Calculated properties

crystal & symmetry & case & theory & density of states within about 0.2 eV of the Fermi level [states/eV per atom] & energy relative to the unstrained cell [meV/atom] & uniaxial stress, positive in tension [GPa] \\
\hline
TiTaGe2Si2 & F222 & -1.5% uniaxial strain along [100] & PBEsol & 0.279 & 3.555 & -4.964 \\